Compound; Symmetry; System; Functional; Remark; Result; experimental value
monoclinic Ga₅Al₃N₈ (gallium aluminum nitride); Cm, no. 8; -; DFT-LDA; -; hole mass (harmonic mean over directions) 0.534 m_e; -
Sb4SeS; P3m1; -; r2SCAN+rVV10; doubtful: it includes the strain energy of another functional's geometry; formation energy -0.1 eV/atom; -
trigonal Zn₂BaPAs; P3m1, no. 156; -; DFT (PBEsol); -; hole mass (harmonic mean over directions) 0.173 m_e; -
tetragonal Ca₂BiTaO₆ (calcium bismuth tantalum oxide); P4/mmm, no. 123; -; DFT (PBE); -; volume 15 Å³/atom; -
cubic Ni₂InSb (nickel indium antimonide); Fm3̄m, no. 225; at a pressure of 2 GPa; DFT (PBE); -; computed band gap 0.0 eV; -
trigonal SnGeSi₂O₈; P3m1, no. 156; -; DFT (PBE); doubtful: it includes the strain energy of another functional's geometry; formation energy -1.8 eV/atom; -
cubic perovskite barium titanate; -; at a pressure of 1.5 GPa; DFT (PBE); -; electron effective mass 0.60 m_e; BaTiO3 (P4mm): electron mass = 6.5 m_e (n-type)
hexagonal zinc telluride; P6₃mc, no. 186; -; DFT (PBE); -; electron effective mass 0.08 m_e; ZnTe (F-43m): electron mass = 0.124 m_e